Computed values

Within DFT-r2SCAN, tetragonal FePt$_8$ (space group I4/mmm) is found to have a calculated band gap of 0.00 eV.

monoclinic Cu$_2$IrO$_5$ (space group C2/c) was studied in DFT-r2SCAN, where its shear modulus equals 58.9 GPa, its Young's modulus equals 157 GPa, its Poisson ratio equals 0.33, its density equals 8.02 g/cm³, its hydrostatic bulk modulus equals 150 GPa and its universal anisotropy index equals 0.86.

Within DFT-r2SCAN, Ba3In2Ge4 (space group C2/m) is found to have a reflectance (450 nm) of 42 %, a reflectance (550 nm) of 42 %, a reflectance (633 nm) of 39 % and a reflectance (650 nm) of 39 %.

rhombohedral AuRuF$_6$ (space group R$\bar{3}$) was studied in DFT-r2SCAN, where its effective density of valence states at 300 K equals 2.8e+20 per cm³, its distance to the next valence band of its spin equals 0.00 eV and its distance to the valence top of the other spin equals 0.32 eV.